## EtSH adsorbed on fluorinated wurtzite ZnO(0001), with 5.6 bridging F per nm², undissociated, 0.92 molecules/nm²
RPBE-D3//r2SCAN+rVV10 results
remark: not checked against measurements; the slab has an unscreened polarization field; a bond of the surface opens
adsorption energy (negative if bound): -1.21 eV

## reaction Ir(EtCp)(chd)* → Ir(chd)* + (EtCp)* on Ir(111) precovered with 5.0 O per nm², 1.61 nm² cell, chd: 1,3-cyclohexadiene
rev-vdW-DF2 results
remark: this method missed its lab check on clean surfaces' barriers; any barrier to entering the layer is left out; DFT didn't follow the whole path
energy of the transition state relative to the gas-phase reactant: -0.39 eV

## single-silanol-terminated (101) surface of α-cristobalite SiO2 with a hydroxyl density of 4.9 nm⁻², etch step (*CH2)SiF(CH3)2 + HF(g) + NH3(g) → *CH3 + NH3(g) + SiF2(CH3)2(g) (HF breaking the last Si-C back bond, with NH3 as the proton's relay), 1.63 nm² surface cell
r2SCAN+rVV10 results
zero-point correction to the activation barrier (from the adsorbed state): -0.02 eV
zero-point correction to the transition-state energy (relative to the separated reactants): 0.18 eV
zero-point correction to the reaction energy (from the separated reactants to the separated products): 0.07 eV

## HfSiO4 (space group I41/amd), La on Hf's site next to interstitial H, charge +2, spin 1, about C1 symmetry, nucleus: O with 1 Si at 1.65 Å and 1 Hf at 2.09 Å, with the most spin
DD-PBE0 on HSE06 geometries results
remark: the defect's images may have set the spin's place
isotropic ¹⁷O hyperfine coupling a: -29.9 MHz
axial ¹⁷O hyperfine coupling b (A∥ = a + 2b): -46.3 MHz
quadrupole coupling eQVzz/h of ¹⁷O: -9.40 MHz
net spin on the atom (in its Voronoi cell): 0.565 electrons

## Pb2ZrTiO6 (space group R3m), Ag on Pb's site, on the 3a site with 9 O neighbours at a mean 2.77 Å
r2SCAN results
Bader charge of the Ag atom (defect charge +1): 1.11 e
Bader charge of the Ag atom (defect charge -1): 0.67 e

## gaseous Sb(SiMe3), name: (trimethylsilyl)antimony
binary-encounter-Bethe (BEB) theory on G0W0 levels//ωB97X-D3(BJ) results
remark: not checked against measurements
total electron-impact ionization cross section at 70 eV: 18.7 Å²
total electron-impact ionization cross section at 100 eV: 17.4 Å²
total electron-impact ionization cross section at 200 eV: 12.9 Å²
total electron-impact ionization cross section at 500 eV: 7.23 Å²
total electron-impact ionization cross section at 1000 eV: 4.30 Å²

## Ta(110) with 3.3 Br per nm² on its terrace, etch step *TaBr2 + *Br → TaBr3(g) (the Ta is an adatom, and takes Br from the terrace), 1.23 nm² cell
rev-vdW-DF2//r2SCAN+rVV10 results
remark: not checked against measurements; other bonds change too; the open-shell product is less sure
overall barrier (largest rise from any state to a later one, desorption included): 5.58 eV

## elementary step CH3CH2OH* + F* ⟶ CH3CH2O* + HF* on F-precovered Rh(111) at 9.9 F per nm², surface cell area 1.01 nm²
rev-vdW-DF2 results
remark: this method missed its lab check on clean surfaces' barriers
activation barrier from the separately adsorbed reactants: 0.67 eV

## reaction AlI3* → AlI2* + I* on Al-terminated γ-TiAl(110) precovered with 17.5 F per nm², surface cell area 1.37 nm²
harmonic transition-state theory on r2SCAN+rVV10//rev-vdW-DF2 results
remark: the same calculation in rev-vdW-DF2 missed its lab check on clean surfaces' barriers; the layer has a lower arrangement that the search missed; the surface itself rearranges; the layer rearranges into a lower form than its reference; the search may have missed a lower arrangement of the layer; may include a further rebuilding of the surface; the path may rise further; any barrier to entering the layer is left out; only an estimate, as no saddle converged; the slab's lower magnetic state isn't used; may be too fast, as any rise to the separated fragments isn't counted
log10 of the reaction probability per collision from the gas (300 °C, if the layer doesn't block it): 0.0

## amorphous phase of In-Ga-Zn-O with 3:1:2 cation stoichiometry, O atom (bonded to 3 In; 3.71 Å from the defect) at an O vacancy with one H 2.0 Å away (charge -1; as H on metal; the missing O was bonded to 3 In; the metals nearest to the vacant site are In at 1.7 Å, In at 1.7 Å, In at 2.2 Å, Ga at 3.6 Å and Ga at 3.6 Å)
HSE06 on r2SCAN geometries results
remark: such values missed their lab check; a learned potential made the glass; metals trap two of the electrons, and in HSE06 such forms are almost never as stable as charge +1
quadrupole coupling C_Q of ¹⁷O: 4.38 MHz

## dititanium nitride (space group P42/mnm), interstitial Re diffusion
r2SCAN results
remark: not checked against measurements; a lower, disordered structure isn't counted
migration barrier (along [001]): 0.25 eV
migration barrier (in all three dimensions): 1.03 eV
solution energy at the highest saddle (against bulk Re): 6.28 eV

## alpha-aluminium oxide, C_Al-Y_Al pair, spin-1/2 center with charge +2 and roughly C1 symmetry
r2SCAN on HSE06 geometries results
net spin on all the Al atoms: -0.02 electrons
net spin on all the C atoms: 0.00 electrons
net spin on all the O atoms: 1.01 electrons
net spin on all the Y atoms: 0.00 electrons

## surface reaction cyclo[CH2CH2CHCHCH](ads) → CpH(ads) + H(ads) on Si/Ti-terminated Ti5Si3(0001)
harmonic transition-state theory on r2SCAN+rVV10//rev-vdW-DF2 results
remark: the same calculation in rev-vdW-DF2 missed its lab check on barriers; run without spin, with rev-vdW-DF2's change with spin added; the program warned about an electronic state
log10 of the forward rate constant in s⁻¹ (200 °C): 6.3
log10 of the forward rate constant in s⁻¹ (300 °C): 7.6
log10 of the forward rate constant in s⁻¹ (400 °C): 8.6
log10 of the backward rate constant in s⁻¹ (300 °C, per site at unit coverages): -2.0

## CuAu-type In0.5Ga0.5As, Si_Ga, In and Ga in alternate (001) planes (the real alloy is mostly random), charge +1, D2d symmetry, local vibrational mode: the highest of 2, 2-fold degenerate
PBEsol at r2SCAN's lattice results
harmonic wavenumber (64-site cell, one k-point): 342 cm-1

## polar orthorhombic hafnium dioxide (space group Pca21), Ta_Hf-Y_Hf pair, charge +1, spin 1/2, about C1 symmetry, nucleus: O with 2 Hf at 2.11 to 2.15 Å, 1 Y at 2.37 Å and 1 O at 2.38 Å, with the most spin
HSE06 results
remark: the electron may be partly the host's own
net p spin on the atom (in its PAW sphere): 0.554 electrons

## amorphous In-Zn mixed oxide with a molar In-to-Zn ratio of 2:1, In atom (bonded to 5 O at 2.06 to 2.21 Å), no defects, quench #7
LAK on r2SCAN geometries results
remark: such values missed their lab check, which had only other elements; a learned potential made the glass; the sign means little, as η is near 1
quadrupole coupling C_Q of ¹¹⁵In: -73 MHz